Calculated properties

| crystal | space group | case | functional | remark | result |
|---|---|---|---|---|---|
| rhombohedral AgNaTeI₆ | R3, no. 146 | - | PET-OMat-S+D3(BJ) (machine-learned potential) | - | bulk modulus 15 GPa |
| Sr2Cu2Zn | Immm | (100) surface, 8.5 Å film | hybrid DFT (HSE06) | - | calculated band gap 0.0 eV |
| BaAs3 | P21/c | (001) surface, 8.5 Å film | hybrid DFT (HSE06) | - | ionization potential 4.0 eV |
| triclinic Sc₅TeSe₅ | P1̄, no. 2 | selenium-site chlorine (site 3 of 3), 1 of 15 replaced | hybrid DFT (HSE06) | - | density of states within about 0.4 eV of the Fermi level 0.369 states/eV per atom |
| Ir3Ni7 | C2/m | - | DFT-PBEsol | - | formation energy 0.0 eV/atom |
| hexagonal Al₂In₃Ti₃(101̄0) slab | P6̄2m, no. 189 | 6.4 Å thick film | r2SCAN+rVV10 | - | work function 3.9 eV |
| rhombohedral HgSnSe₂ | R3m, no. 160 | - | DFT (LDA) | - | hole mass (harmonic mean over directions) 0.789 m_e; shear modulus (Hill average) 13.60 GPa; Young's modulus (Hill average) 33.57 GPa; elastic constant C11 39.99 GPa; elastic constant C12 12.39 GPa |
| ScCr2Te4 | C2/m | (001) surface, 18.4 Å film | rev-vdW-DF2 | - | work function 5.1 eV |
| rhombohedral PdCo₆ | R3̄m, no. 166 | - | DFT-PBEsol | - | density of states within about 0.2 eV of the Fermi level 1.010 states/eV per atom; spin polarisation near the Fermi level -67.93 %; shear modulus (Hill average) 110.7 GPa; Young's modulus (Hill average) 286.6 GPa; elastic constant C11 416.7 GPa; elastic constant C12 155.4 GPa |
| rhombohedral ordered Lu₂Zr₀.₅Ti₁.₅O₇ | R3̄m, no. 166 | - | hybrid DFT (HSE06) | - | median energy of the optical transitions 9.197 eV |
| LaAg6Al6 | C2/m | neutral B interstitial, 26-atom cell, from the pure elements | r2SCAN-L | doubtful: it includes the strain energy of another functional's geometry | formation energy 1.6 eV |
| monoclinic Fe₂YLaCGe₂(010) slab | Cm, no. 8 | 6.0 Å thick film | HSEsol | - | calculated band gap 0.0 eV |
| monoclinic GeSi₄C₂ | Cm, no. 8 | neutral silicon vacancy (site 6 of 8), 42-site supercell, all Δμ = 0 relative to the elemental phases | hybrid DFT (HSE06) | doubtful: it includes the strain energy of another functional's geometry | formation energy -1.0 eV |
| tetragonal Co₂IrTi₃(110) slab | P4/mmm, no. 123 | 8.3 Å thick film | DFT-PBEsol | doubtful | magnetic moment 0.0 μB/atom |
| rhombohedral Cd₇STe₆ | R3m, no. 160 | cadmium-site gallium (site 5 of 7), 1 of 21 replaced | DFT (r2SCAN) | doubtful | substitution energy 1.0 eV |
| hexagonal AlZr₄C₂Sb | P6̄m2, no. 187 | neutral antimony vacancy, simulation box of 32 atoms | hybrid DFT (HSE06) | - | density of states within about 0.4 eV of the Fermi level 0.369 states/eV per atom |